| Formula | Symmetry | System | Theory | ⟨dNN⟩ [Å] | Vertical distance between the film's topmost and bottommost nuclei [Å] | Minimum nearest-neighbour distance [Å] |
|---|---|---|---|---|---|---|
| (110) cubic AuBiNi2 surface | Fm-3m | 6.7 Å thick layer | DFT-PBEsol | 2.629 | 4.875 | 2.571 |
| (10-10) NiAs-type titanium monosulphide surface | - | 11.3 Å thick layer | DFT-PBE | 2.421 | 10.47 | 2.342 |